rhombohedral ordered InP0.75Sb0.25 [R3m], neutral P vacancy defect (site 3 of 3), supercell of 32 atoms | r2SCAN (remark: doubtful) | net spin magnetic moment per cell: 0.481 μ_B | maximum spin magnetic moment on a single atom: 0.075 μ_B
YHfCo4 [F-43m], Lu substituting for Y, 1 in 4 | r2SCAN (remark: doubtful: two programs disagree under PBEsol) | net spin magnetic moment per cell: 15.26 μ_B
Sr4PbO5 [I4], neutral Cu interstitial, 30-atom cell | r2SCAN | net spin magnetic moment per cell: 1 μ_B | maximum spin magnetic moment on a single atom: 0.114 μ_B
monoclinic zirconium oxide [C2/m], neutral Zr vacancy defect (site 1 of 2), supercell of 36 atoms | r2SCAN | net spin magnetic moment per cell: 4 μ_B | maximum spin magnetic moment on a single atom: 0.853 μ_B
cubic potassium hexafluoromanganate, Sr atom occupying a K lattice site, 1/8 substitution | SOGGA11 | net spin magnetic moment per cell: 11 μ_B | maximum spin magnetic moment on a single atom: 2.482 μ_B
rhombohedral SnSb2Te4 [R-3m], Mo atom occupying a Sn lattice site, 1/4 substitution | vdW-DF2 (remark: doubtful: the moment doesn't fit the electron count, so bands are partly filled on this k-mesh) | net spin magnetic moment per cell: 2.357 μ_B | maximum spin magnetic moment on a single atom: 1.920 μ_B
rhombohedral RbGdO2 (rubidium gadolinium oxide) [R-3m], N atom occupying an O lattice site, 1/14 substitution | r2SCAN | net spin magnetic moment per cell: 50 μ_B | maximum spin magnetic moment on a single atom: 6.929 μ_B
wurtzite boron nitride, Ni atom occupying a B lattice site, 1/36 substitution | BLYP | net spin magnetic moment per cell: 3 μ_B | maximum spin magnetic moment on a single atom: 1.622 μ_B
hexagonal InGaO3 [P63/mmc], Be substituting for Ga, 1 in 6 | PBEsol (remark: doubtful) | net spin magnetic moment per cell: 1 μ_B
wurtzite magnesium selenide, Re atom occupying a Mg lattice site, 1/36 substitution | PBEsol (remark: doubtful: two programs disagree under PBEsol) | net spin magnetic moment per cell: 5 μ_B | maximum spin magnetic moment on a single atom: 3.022 μ_B
orthorhombic Mg2CdHgTe4 (magnesium cadmium mercury telluride) [Amm2], Bi atom occupying a Te lattice site (next to 1 Cd, 1 Hg and 2 Mg), 1/16 substitution | PBEsol (remark: doubtful) | net spin magnetic moment per cell: 0.174 μ_B | maximum spin magnetic moment on a single atom: 0.031 μ_B
orthorhombic Gd3AlO6 (gadolinium aluminum oxide) [Cmc21], neutral interstitial Cu atom, supercell of 40 atoms | PBE0 (remark: doubtful: the run may have ended in a false, metastable or unconverged electronic or spin state) | net spin magnetic moment per cell: 83 μ_B
monoclinic Rb2Li2ZrTe4 (rubidium lithium zirconium telluride) [C2], neutral Li vacancy defect (site 2 of 2), supercell of 36 atoms | PBEsol (remark: doubtful) | net spin magnetic moment per cell: 0.492 μ_B | maximum spin magnetic moment on a single atom: 0.050 μ_B
orthorhombic intermetallic Cr5Al [Cmmm], Ge atom occupying an Al lattice site, 1/4 substitution | r2SCAN+rVV10 (remark: doubtful) | net spin magnetic moment per cell: 11 μ_B | maximum spin magnetic moment on a single atom: 2.628 μ_B
orthorhombic Cs2Li4AsSb [Pmm2], Pt atom occupying a Li lattice site (next to 1 As, 3 Li and 2 Sb), 1/16 substitution | r2SCAN (remark: doubtful) | net spin magnetic moment per cell: 0.500 μ_B | maximum spin magnetic moment on a single atom: 0.148 μ_B
MgZrO3 [R-3], Li substituting for Mg, 1 in 8 | LDA | net spin magnetic moment per cell: 0.998 μ_B | maximum spin magnetic moment on a single atom: 0.091 μ_B